r2SCAN meta-GGA gives cubic ScSrO2 (Fd-3m, cubic) a ΔE_f of -2.98 eV atom⁻¹.

r²SCAN+rVV10 gives tetragonal Rh5As2 (P4/mmm, tetragonal) an atomic volume of 14.5 A^3/atom.

r2SCAN meta-GGA predicts that trigonal GaCr6MgLiC3 (P3m1, trigonal) has a calculated band gap E_g of 0.00 eV.

r2SCAN meta-GGA gives tetragonal V2SrKO5F (P4/mmm, tetragonal) a G of 105 GPa and a Young's modulus of elasticity of 259 GPa.

r2SCAN meta-GGA predicts that tetragonal Cu2Pd2Mn4N (I4/mmm, tetragonal) has a bulk elastic modulus of 137 GPa.

DFT (PBEsol) gives tetragonal NiLi2B2 (P4/mbm, tetragonal) a ΔE_f of 0.15 eV atom⁻¹.

r²SCAN+U+rVV10 gives monoclinic TiCF7 (P2, monoclinic) an atomic volume of 13.2 A^3/atom.

r2SCAN meta-GGA predicts that orthorhombic BeCoV2B6 (Amm2, orthorhombic) has a ΔE_f of -0.50 eV atom⁻¹.

r2SCAN meta-GGA gives monoclinic CoCaSrN2 (C2/m, monoclinic) an atomic volume of 17.1 A^3/atom.

r2SCAN meta-GGA gives Ba3Mo2As4 (C2/c) a largest atomic magnetic moment of 1.09 μB, a μ_0M of 0.00 T and a magnetic energy difference ΔE = E_other − E_FM (lowest-energy other order) of -59 meV per magnetic atom.

r²SCAN+DMFT at 600 K with a fixed double counting, paramagnetic predicts that tetragonal Al2Co4TaSc (P4/mmm, tetragonal) (double counting: fixed, bands: r2scan, kelvin: 600) has a charge gap of the paramagnetic DMFT solution of 0.0 eV, a maximum single-axis long-lived local moment of the paramagnetic phase from DMFT of 0.35 μB and a largest DMFT instantaneous on-site magnetic moment (z component) of 1.39 μB.

the learned potential PET-MAD, at its own relaxed structure and not DFT's predicts that NaAgO2 (Pnnm) has a volume after relaxation with a machine learning potential of 12.68 A^3/atom, a MLFF-predicted E_form after MLFF relaxation of -0.772 eV atom⁻¹ and a MLIP energy above competing phases (MLIP-relaxed structures) of 62 meV atom⁻¹.